crystal	space group	case	theory	remark	E_f [eV]
ordered Ge0.375Si0.625	I-42m, #121	neutral Si vacancy (next to 4 Si), Ge-rich environment, 64 atoms per supercell	DFT-r2SCAN	doubtful	4.07